First-principles data

(010) lead zirconate titanate 50/50 surface (Amm2, no. 38), t$_{film}$ = 4.0 Å
functional: DFT (LDA)
electron affinity: 4.08 eV

BaCa2Sb2 (P-3m1), (11-20) surface, 7.6 Å film
functional: DFT (LDA)
electron affinity: 3.19 eV

(110) zinc-blende aluminium arsenide surface (F$\bar{4}$3m, no. 216), t$_{film}$ = 4.1 Å
functional: LAK
electron affinity: 3.52 eV
measured: AlAs (F-43m): electron affinity = 3.5 eV (300 K)

(010) ordered Sc$_{0.6}$Al$_{0.4}$N surface (Immm, no. 71), t$_{film}$ = 8.9 Å
functional: DFT-PBE
electron affinity: 3.15 eV